DFT (PBE) run on Li2Fe3TeO8 (P6_3mc), at a pressure of 1.5 GPa finished: ΔV/V_0 = -1.426 %
DFT (PBE) run on hafnium titanium oxide Hf3TiO8 (P-4m2), at a pressure of 8 GPa finished: ΔV/V_0 = -4.220 %
DFT-LDA run on iron oxide FeO (I-4m2), at a pressure of 4.5 GPa (remark: doubtful) finished: ΔV/V_0 = -4.194 %
r2SCAN meta-GGA run on zirconium tungsten silicide Zr4WSi5 (R-3m), at a pressure of 6 GPa finished: ΔV/V_0 = -4.189 %
DFT (PBEsol) run on hexagonal-diamond Ge (P6_3/mmc), at a pressure of 1.5 GPa finished: ΔV/V_0 = -2.169 %
PBE+D3(BJ) run on In2SeS (P3m1), at 1.5 GPa finished: ΔV/V_0 = -4.462 %
DFT (PBE) run on PbHfO2S (P4/mmm), at 3 GPa finished: ΔV/V_0 = -2.537 %
DFT (PBE) run on lead hafnium zirconium oxide Pb2HfZrO6 (R3m), at a pressure of 1.5 GPa finished: ΔV/V_0 = -1.175 %
DFT (PBEsol) run on Li8HfO6 (R-3), at 12 GPa finished: ΔV/V_0 = -9.178 %
DFT (PBEsol) run on titanium molybdenum nitride Ti2MoN3 (P-3m1), at a pressure of 4.5 GPa finished: ΔV/V_0 = -1.345 %
r2SCAN meta-GGA run on GeSi3C3Sn (P3m1), at a pressure of 3 GPa finished: ΔV/V_0 = -2.029 %
PBE+D3(BJ) run on AlBNP (P-6m2), at 2 GPa finished: ΔV/V_0 = -6.579 %
DFT (PBEsol) run on scandium yttrium aluminum nitride Sc2Y2AlN5 (R3m), at a pressure of 10 GPa finished: ΔV/V_0 = -4.543 %
r2SCAN meta-GGA run on potassium zirconium tungsten oxide K2ZrWO6 (P4/mmm), at a pressure of 6 GPa finished: ΔV/V_0 = -3.269 %
DFT (PBE) run on R-phase BiFeO3, at a pressure of 1.5 GPa finished: ΔV/V_0 = -1.523 %
r2SCAN+rVV10 run on copper tin zinc oxide CuSn2ZnO4 (P4mm), at a pressure of 2 GPa finished: ΔV/V_0 = -3.909 %
DFT (PBE) run on thallium lead copper oxide Tl2Pb2CuO6 (I4/mmm), at a pressure of 5 GPa finished: ΔV/V_0 = -5.232 %
r2SCAN meta-GGA run on gallium aluminum phosphide GaAlP2 (P3m1), at a pressure of 6 GPa finished: ΔV/V_0 = -5.729 %
DFT-LDA run on Cd2SeTe (P3m1), at a pressure of 2 GPa finished: ΔV/V_0 = -3.551 %
DFT (PBE) run on CaB2SnO6 (R-3), at a pressure of 8 GPa finished: ΔV/V_0 = -6.146 %
DFT (PBEsol) run on HfVO4 (P4/mmm), at 6 GPa finished: ΔV/V_0 = -2.094 %
PBE+D3(BJ) run on titanium tin sulfide TiSnS4 (P-3m1), at a pressure of 2 GPa finished: ΔV/V_0 = -4.588 %
DFT (PBE) run on NaLiI6O16 (P-4), at a pressure of 5 GPa finished: ΔV/V_0 = -15.88 %
DFT (PBEsol) run on Gd2Au2GaP (P-6m2), at 4 GPa finished: ΔV/V_0 = -4.040 %